DFT results

Compound; Symmetry; System; Functional; Total magnetization of the cell [Bohr magnetons]; Largest local magnetic moment (spin contribution) [Bohr magnetons]
VCr2O6; P42/mnm; Nb atom occupying a vanadium lattice site, site fraction 1/4; DFT-PBEsol; 20; 2.278